1. BaGaB₄O₈(OH)·H₂O [No. 2]: r²SCAN quadrupole coupling size (Ga) 9.14 MHz, highest NQR line (Ga) 4.69 MHz
2. Na₄Sc₃CrSe₈ [No. 166]: r²SCAN quadrupole coupling size (Cr) 1.74 MHz, highest NQR line (Cr) 0.868 MHz
3. Sr₂Ni₃GaGe₄ [No. 115]: r²SCAN quadrupole coupling size (Ga) 13.6 MHz, highest NQR line (Ga) 6.78 MHz
4. BaCaAgZn [No. 38]: r²SCAN quadrupole coupling size (Zn) 10.3 MHz, highest NQR line (Zn) 3.09 MHz
5. RbTaCl₆ [No. 15]: r²SCAN+rVV10 quadrupole coupling size (Ta) 53.7 MHz, highest NQR line (Ta) 10.6 MHz
6. Mg2Pd2InGa [Pmc21]: r²SCAN quadrupole coupling size (Ga) 19.2 MHz, highest NQR line (Ga) 10.8 MHz
7. LaAg₂BiO₂S₂ [No. 99]: r²SCAN quadrupole coupling size (O) 3.48 MHz, highest NQR line (O) 0.948 MHz
8. Sc₂CoCuC [No. 123]: r²SCAN quadrupole coupling size (Co) 86.9 MHz, highest NQR line (Co) 18.6 MHz, field gradient Vzz (Cu) -0.22 ×10²¹ V/m², field gradient's asymmetry (Cu) 0.00, quadrupole coupling size (Cu) 1.15 MHz, highest NQR line (Cu) 0.575 MHz
9. CaCoN₃ [No. 51]: r²SCAN quadrupole coupling size (Co) 64.4 MHz, highest NQR line (Co) 13.5 MHz
10. Pb₃MgTa₂O₉ [No. 164]: r²SCAN quadrupole coupling size (Ta) 139 MHz, highest NQR line (Ta) 29.7 MHz
11. CoBiSb [No. 31]: r²SCAN quadrupole coupling size (Bi) 451 MHz, highest NQR line (Bi) 74.8 MHz, field gradient Vzz (Sb) -21.1 ×10²¹ V/m², field gradient's asymmetry (Sb) 0.09, quadrupole coupling size (Sb) 277 MHz, highest NQR line (Sb) 82.9 MHz
12. K₂BaUI₈ [No. 10]: r²SCAN+U quadrupole coupling size (Ba) 71.4 MHz, highest NQR line (Ba) 37.7 MHz